DFT results

crystal & space group & case & method & density of states within about 0.4 eV of the Fermi level [states/eV per atom] \\
\hline
cubic Au1 Cu1 F6 Mg2 & Fm3̄m & - & GGA-PBEsol & 1.189 \\
tetragonal N2 Nb1 Ti1 & I4₁/amd & S at the N position, S doping level: 6.25% & optB86b-vdW & 0.434 \\
monoclinic As2 Mo1 P2 W1 & Cm & Te at the As position (5-fold site), Te doping level: 25% & GGA-PBEsol & 0.321 \\
bcc Ta & - & substitutional Hf, Hf doping level: 3.12% & GGA-PBE & 1.332 \\